{"formula": "2nd Si-N hydrolysis intermediate (Si nitride model cluster: Si(NH2)3-N(SiH3)2, assisting species: H3PO4, solvent: water)", "case": "3 further explicit waters, etchant at 1 mol/L, associative path; at this point: adduct", "xc": "B3LYP-D4/C-PCM", "Si(central)–N(leaving) bond length [Å]": 1.751, "length of the new Si-O bond [Å]": 1.664, "new bond–leaving group bond angle [degrees]": 115}
{"formula": "the first intermediate in the aqueous cleavage of the Si-N bond of Si(NHSiH3)(NH2)2-NHSiH3 (a cluster model of silicon nitride) by water", "case": "3 further explicit waters, in pure water, associative path; at this point: adduct", "xc": "B3LYP-D4/C-PCM", "Si(central)–N(leaving) bond length [Å]": 1.761, "length of the new Si-O bond [Å]": 1.727, "new bond–leaving group bond angle [degrees]": 91}
{"formula": "IM2 along the aqueous-phase pathway for Si–N bond breaking by the HF2⁻ anion in the SiH(OH)2-NHSiH3 cluster model of silicon nitride", "case": "3 further explicit waters, etchant at 1 mol/L, associative path; at this point: adduct", "xc": "B3LYP-D4/C-PCM", "Si(central)–N(leaving) bond length [Å]": 2.061, "length of the new Si-F bond [Å]": 1.706, "new bond–leaving group bond angle [degrees]": 175}
{"formula": "second transition state for Si-N bond cleavage in the silicon nitride cluster model Si(NH2)(OH)2-NH2 by HF in water", "case": "3 further explicit waters, etchant at 1 mol/L, associative path; at this point: Si-N breaks", "xc": "B3LYP-D4/C-PCM", "Si(central)–N(leaving) bond length [Å]": 2.876, "magnitude of the imaginary wavenumber [cm-1]": 81}
{"formula": "the reactant complex of the gas-phase reaction Si(CH3)3(N(CH3)2) + cyclo[OSiH2OSiH2OSiH2OSiH2] → Si(CH3)3(OSiH2OSiH2OSiH2OSiH2N(CH3)2)", "case": "singlet; second reactant: a molecular model of a siloxane ring of four Si; surface modeled: silica", "xc": "ωB97X-D3(BJ)", "separation of the silicon and nitrogen atoms between which the reaction forms a bond [Å]": 2.26, "Si-N Mayer bond order (bond formed by the reaction)": 0.36}
{"formula": "second intermediate in the aqueous cleavage of the Si-N bond of Si(OH)3-NHSiH3 (a cluster model of silicon nitride) by acid hydrolysis with H3O⁺", "case": "3 further explicit waters, etchant at 1 mol/L, associative path; at this point: adduct", "xc": "B3LYP-D4/C-PCM", "Si(central)–N(leaving) bond length [Å]": 2.020}
{"formula": "third transition state in the aqueous cleavage of the Si-N bond of Si(NH2)2F-NHSiH3 (a cluster model of silicon nitride) by F⁻", "case": "2 further explicit waters, etchant at 1 mol/L, associative path; at this point: Si-F forms", "xc": "B3LYP-D4/C-PCM", "Si(central)–N(leaving) bond length [Å]": 1.759, "magnitude of the imaginary wavenumber [cm-1]": 144, "incipient Si–F bond length [Å]": 2.376, "angle of the bond being formed to the leaving-group bond [degrees]": 171}
{"formula": "the transition state of the gas-phase reaction Si(CH3)2(N(CH3)2)2 + Si(OH)2(OSiH3)2 → Si(CH3)2(N(CH3)2)(OSi(OH)(OSiH3)2) + HN(CH3)2", "case": "singlet path; second reactant: a molecular model of a geminal silanol; surface modeled: silica", "xc": "ωB97X-D3(BJ)", "interatomic distance R(Si-N) of the cleaving bond [Å]": 1.92, "bond order (Mayer) of the Si–N bond undergoing cleavage": 0.72, "interatomic distance R(H-O) of the cleaving bond [Å]": 1.73, "bond order (Mayer) of the H–O bond undergoing cleavage": 0.10, "d(Si–O) of the forming bond [Å]": 2.34, "forming-bond Si-O Mayer BO": 0.27}
{"formula": "the third intermediate in the aqueous cleavage of the Si-N bond of Si(OH)3-NH2 (a cluster model of silicon nitride) by F⁻", "case": "2 further explicit waters, etchant at 1 mol/L, associative path; at this point: adduct", "xc": "B3LYP-D4/C-PCM", "Si(central)–N(leaving) bond length [Å]": 2.021, "length of the new Si-F bond [Å]": 1.743, "new bond–leaving group bond angle [degrees]": 171}
{"formula": "transition state of the gas-phase reaction Si(CH3)3(N(CH3)2) + C6H5OH → Si(CH3)3(OC6H5) + HN(CH3)2", "case": "singlet path; second reactant: a molecular model of a phenolic hydroxyl; surface modeled: an oxidised carbon mask, or a resist", "xc": "ωB97X-D3(BJ)", "interatomic distance R(Si-N) of the cleaving bond [Å]": 1.90, "bond order (Mayer) of the Si–N bond undergoing cleavage": 0.74, "interatomic distance R(H-O) of the cleaving bond [Å]": 1.58, "bond order (Mayer) of the H–O bond undergoing cleavage": 0.18, "d(Si–O) of the forming bond [Å]": 2.33, "forming-bond Si-O Mayer BO": 0.31}
{"formula": "the third intermediate in the aqueous cleavage of the Si-N bond of Si(NH2)(OH)2-NH2 (a cluster model of silicon nitride) by acid hydrolysis with H3O⁺", "case": "3 further explicit waters, etchant at 1 mol/L, associative path; at this point: adduct", "xc": "B3LYP-D4/C-PCM", "Si(central)–N(leaving) bond length [Å]": 1.973}
{"formula": "the first intermediate in the aqueous cleavage of the Si-N bond of Si(OH)2-NH in the ring Si(OH)2NH(SiH2NH)3 (a cluster model of silicon nitride) by OH⁻", "case": "3 further explicit waters, etchant at 1 mol/L, associative path; at this point: adduct", "xc": "B3LYP-D4/C-PCM", "Si(central)–N(leaving) bond length [Å]": 1.745}